Simulation summary

[r2SCAN meta-GGA] BaRhZn2 (R3m, No. 160), same cell size and shape as BaRhCu2: ρph(300 K) in the ab plane = 31.38 μΩ·cm, phonon resistivity ρph parallel to c at T = 300 K = 104.6 μΩ·cm, total EPC strength λ = 0.513, 300 K electron mean free path = 5.644 nm